formula & case & method & remark & result \\
\hline
reaction [TiO(OH)$_{4}$]²⁻ + C$_{4}$H$_{6}$O$_{5}$ ⇌ [Ti(C$_{4}$H$_{3}$O$_{5}$)(OH)$_{3}$]²⁻ + 2 H$_{2}$O in aqueous solution & ligand, in any protonation state: L-malate & r2SCAN-D4/SMD//B3LYP-D4 with 12 explicit outer waters & not checked against measurements, and ωB97M-V/SMD's mean absolute error on binding constants is 2.5 log units & log_10 K (25 °C) 14.4 \\
association equilibrium [WO$_{4}$]²⁻ + C$_{9}$H$_{7}$NO ⇄ [WO$_{3}$(C$_{9}$H$_{6}$NO)(OH)]²⁻ in aqueous medium & ligand, in any protonation state: 8-hydroxyquinolinate & r2SCAN-D4/SMD//B3LYP-D4 with 12 explicit outer waters & not checked against measurements, and ωB97M-V/SMD's mean absolute error on binding constants is 2.5 log units & log_10 K (25 °C) 4.8 \\
the aqueous equilibrium [WO2(C2HO4)(C2H2O4)(OH)(H2O)] + C2H2O4 ⇌ [WO2(C2HO4)2(C2H2O4)(H2O)] + H2O & ligand, in any protonation state: oxalate & ωB97M-V/SMD//B3LYP-D4 with 12 explicit outer waters & not checked against measurements, and ωB97M-V/SMD's mean absolute error on binding constants is 2.5 log units; a species may have a lower form & log_10 K (25 °C) -1.9; standard Gibbs free energy of reaction at 25 °C 11.1 kJ mol⁻¹ \\
VO(OH)$_{3}$ + C$_{4}$H$_{6}$O$_{6}$ = VO(C$_{4}$H$_{4}$O$_{6}$)(OH)(H$_{2}$O)$_{2}$ (aqueous) & ligand, in any protonation state: L-tartrate & ωB97M-V/SMD//B3LYP-D4 with no outer waters & not checked against measurements, and ωB97M-V/SMD's mean absolute error on binding constants is 9.3 log units & log_10 K (25 °C) -2.2; standard Gibbs free energy of reaction at 25 °C 12.8 kJ mol⁻¹ \\
aqueous-phase ligand exchange between [Te(HO$_{2}$)(OH)$_{3}$(H$_{2}$O)] and H$_{2}$O$_{2}$ yielding [Te(HO$_{2}$)$_{2}$(OH)$_{2}$(H$_{2}$O)] + H$_{2}$O & ligand, in any protonation state: peroxide & PBE0-D3(BJ)/SMD//B3LYP-D4 with 12 explicit outer waters & not checked against measurements, and ωB97M-V/SMD's mean absolute error on binding constants is 2.5 log units & log_10 K (25 °C) 1.7 \\
[TiO(OH)$_{4}$]²⁻ + C$_{7}$H$_{6}$O$_{3}$ ⇌ [Ti(C$_{7}$H$_{4}$O$_{3}$)(OH)$_{4}$]²⁻ + H$_{2}$O in water & ligand, in any protonation state: salicylate & r2SCAN-D4/SMD//B3LYP-D4 with 12 explicit outer waters & not checked against measurements, and ωB97M-V/SMD's mean absolute error on binding constants is 2.5 log units & log_10 K (25 °C) 11.6 \\
ligand substitution in aqueous medium ([WO(OH)3(H2O)2] + C2H2O4 ⇄ [WO(C2O4)(OH)(H2O)2] + 2 H2O) & ligand, in any protonation state: oxalate & ωB97M-V/SMD//B3LYP-D4 with no outer waters & not checked against measurements, and ωB97M-V/SMD's mean absolute error on binding constants is 9.3 log units & log_10 K (25 °C) 10.0; standard Gibbs free energy of reaction at 25 °C -57.0 kJ mol⁻¹ \\
the aqueous equilibrium [TiO(C6H4O2)(OH)2]²⁻ + C6H6O2 ⇌ [Ti(C6H4O2)2(OH)2]²⁻ + H2O & ligand, in any protonation state: catecholate & ωB97M-V/C-PCM//B3LYP-D4 with no outer waters & not checked against measurements, and ωB97M-V/SMD's mean absolute error on binding constants is 9.3 log units & log_10 K (25 °C) 11.6 \\